{"formula": "Ti5NbRh6", "sg": "Immm", "case": "(123) surface", "xc": "the study of adsorption in BEEF-vdW (on RPBE's structures)", "spread of the adsorption energy of OH over BEEF-vdW's ensemble [eV]": 0.21, "spread of the adsorption energy of Cl over BEEF-vdW's ensemble [eV]": 0.15, "spread of the adsorption energy of Cl less that of OH over BEEF-vdW's ensemble [eV]": 0.13}
{"formula": "Heusler LuCu2In", "sg": "Fm-3m", "case": "(110) surface", "xc": "the study of adsorption in BEEF-vdW (on RPBE's structures)", "spread of the adsorption energy of OH over BEEF-vdW's ensemble [eV]": 0.28, "spread of the adsorption energy of Cl over BEEF-vdW's ensemble [eV]": 0.16, "spread of the adsorption energy of Cl less that of OH over BEEF-vdW's ensemble [eV]": 0.17}
{"formula": "CNTi2", "sg": "P4/mmm, No. 123", "case": "(101) slab, slab: large", "xc": "the study of adsorption in BEEF-vdW (on RPBE's structures)", "spread of the adsorption energy of OH over BEEF-vdW's ensemble [eV]": 0.21}
{"formula": "Ge2V", "sg": "P6222, No. 180", "case": "(11-21) slab, slab: large", "xc": "the study of adsorption in BEEF-vdW (on RPBE's structures)", "spread of the adsorption energy of OH over BEEF-vdW's ensemble [eV]": 0.18, "spread of the adsorption energy of OOH over BEEF-vdW's ensemble [eV]": 0.33, "spread of the adsorption energy of OH less that of OOH over BEEF-vdW's ensemble [eV]": 0.17}
{"formula": "Au6Zn8Sn", "sg": "R-3", "case": "(11-23) surface", "xc": "the study of adsorption in BEEF-vdW (on RPBE's structures)", "spread of the adsorption energy of OH over BEEF-vdW's ensemble [eV]": 0.30, "spread of the adsorption energy of Cl over BEEF-vdW's ensemble [eV]": 0.21, "spread of the adsorption energy of Cl less that of OH over BEEF-vdW's ensemble [eV]": 0.13}